First-principles data

## ZrOs2Si2 (I4/mmm)
r2SCAN results
D_calc: 11.13 g cm⁻³
E_compound − E_competing phases: 39 meV atom⁻¹
crystal binding energy relative to isolated atoms: 6.91 eV/atom
electronic density of states at the Fermi level N(E_F): 0.36 per eV per atom

## triclinic KPdVO4 (P-1, No. 2)
r2SCAN+rVV10 results
D_calc: 4.23 g cm⁻³
crystal binding energy relative to isolated atoms: 5.01 eV/atom

## monoclinic Ba2ScCl7 (P21, No. 4)
r2SCAN results
D_calc: 3.26 g cm⁻³
E_compound − E_competing phases: 10 meV atom⁻¹
crystal binding energy relative to isolated atoms: 4.46 eV/atom

## hexagonal Sr5V3O12I (P63/m, No. 176)
r2SCAN results
D_calc: 4.31 g cm⁻³
E_compound − E_competing phases: 8 meV atom⁻¹
crystal binding energy relative to isolated atoms: 5.83 eV/atom

## VFe3B4 (P-4m2)
r2SCAN results
D_calc: 6.51 g cm⁻³
E_compound − E_competing phases: 32 meV atom⁻¹
crystal binding energy relative to isolated atoms: 5.85 eV/atom
electronic density of states at the Fermi level N(E_F): 0.40 per eV per atom

## ErZnIn (P63mc)
r2SCAN results
D_calc: 8.77 g cm⁻³
E_compound − E_competing phases: -65 meV atom⁻¹
electronic density of states at the Fermi level N(E_F): 0.14 per eV per atom

## In2(CN2)3 (P-31m)
r2SCAN results
D_calc: 3.82 g cm⁻³
E_compound − E_competing phases: 103 meV atom⁻¹
crystal binding energy relative to isolated atoms: 5.07 eV/atom

## trigonal TaV2Sn2C2 (P-3m1, No. 164)
PBEsol results
D_calc: 9.06 g cm⁻³
E_compound − E_competing phases: 63 meV atom⁻¹
electronic density of states at the Fermi level N(E_F): 0.78 per eV per atom

## ZrGe2 (Cmmm)
r2SCAN results
D_calc: 7.12 g cm⁻³
E_compound − E_competing phases: 81 meV atom⁻¹
crystal binding energy relative to isolated atoms: 5.03 eV/atom
electronic density of states at the Fermi level N(E_F): 0.25 per eV per atom

## monoclinic LiAgMgSnO4 (P21/c, No. 14)
r2SCAN+rVV10 results
D_calc: 5.85 g cm⁻³
crystal binding energy relative to isolated atoms: 4.64 eV/atom

## trigonal NiB144O23 (P3m1, No. 156)
r2SCAN results
D_calc: 2.67 g cm⁻³
E_compound − E_competing phases: 8 meV atom⁻¹
crystal binding energy relative to isolated atoms: 6.40 eV/atom

## monoclinic CsHf8N10 (P21/m, No. 11)
r2SCAN+rVV10 results
D_calc: 10.32 g cm⁻³
crystal binding energy relative to isolated atoms: 7.22 eV/atom
electronic density of states at the Fermi level N(E_F): 0.14 per eV per atom

## Sr5EuYAl(BO3)6 (P1)
r2SCAN results
D_calc: 4.54 g cm⁻³
E_compound − E_competing phases: 1 meV atom⁻¹
crystal binding energy relative to isolated atoms: 6.49 eV/atom

## orthorhombic BeCo2O4 (Pnma, No. 62)
r2SCAN+U results
D_calc: 5.58 g cm⁻³
E_compound − E_competing phases: 8 meV atom⁻¹

## cubic Ge2ClF3 (P213, No. 198)
r2SCAN+rVV10 results
D_calc: 3.81 g cm⁻³
E_compound − E_competing phases: 33 meV atom⁻¹
crystal binding energy relative to isolated atoms: 3.89 eV/atom

## orthorhombic TiTaB3 (Cmcm, No. 63)
r2SCAN results
D_calc: 9.02 g cm⁻³
E_compound − E_competing phases: 16 meV atom⁻¹
crystal binding energy relative to isolated atoms: 7.22 eV/atom
electronic density of states at the Fermi level N(E_F): 0.15 per eV per atom